First-principles data

Calculations on orthorhombic La$_{2}$RuRh$_{4}$B$_{4}$ (space group Fmmm, No. 69) with DFT (r2SCAN) yield a percentage of the positive CTE contribution offset by negative-Grüneisen modes at 300 K (r2SCAN) of 0.00 %, a mean linear thermal expansion coefficient at 300 K within the full quasi-harmonic approximation (r2SCAN) of 7.8 ppm/°C and a thermal stress σ$_{th}$ per kelvin on Si (α from r2SCAN) of 1.71 MPa/K.
With DFT (r2SCAN), we obtain for sigma-Nb$_{2}$Pt a percentage of the positive CTE contribution offset by negative-Grüneisen modes at 300 K (r2SCAN) of 0.00 %, a mean linear thermal expansion coefficient at 300 K within the full quasi-harmonic approximation (r2SCAN) of 7.4 ppm/°C and a thermal stress σ$_{th}$ per kelvin on Si (α from r2SCAN) of 1.78 MPa/K.
With r2SCAN+rVV10, we obtain for rhombohedral NaSbTe$_{2}$ (space group R$\bar{3}$m, No. 166) a percentage of the positive CTE contribution offset by negative-Grüneisen modes at 300 K (r2SCAN) of 0.00 %.
With DFT (r2SCAN), we obtain for GdNbO4 (space group C2/c) a percentage of the positive CTE contribution offset by negative-Grüneisen modes at 300 K (r2SCAN) of 0.00 %, a mean linear thermal expansion coefficient at 300 K within the full quasi-harmonic approximation (r2SCAN) of 11.5 ppm/°C and a (∂T/∂P)_S at 300 K (r2SCAN) of 3.77 K/GPa.